DFT results

Within PBEsol on rescaled r²SCAN geometries, an unsupported Ø 1.28 nm nanowire with [110] axial orientation, made of Al3Hf in I4/mmm (D022, Al31Hf11 per repeat unit, i.e. 42 atoms) (remark: this method missed its lab check on elements' work functions) is found to have a workfunction ϕ of 4.01 eV. Within harmonic transition-state theory on r²SCAN+rVV10//rev-vdW-DF2, the dissociation step *SiHCH3 → *CH3 + *SiH on the (0001) facet of Ti5Si3 terminated by both Si and Ti (remark: the same calculation in rev-vdW-DF2 missed its lab check on barriers; run without spin, with rev-vdW-DF2's change with spin added; the program warned about an electronic state; the barrier may be too low, as DFT didn't follow the whole path) is found to have a lg(k_fwd/s⁻¹) at 200 °C of 2.2, a lg(k_fwd/s⁻¹) at 300 °C of 4.2, a lg(k_fwd/s⁻¹) at 400 °C of 5.7 and a 300 °C reverse rate constant per site at unit coverages, log10(k/s⁻¹) of -0.3.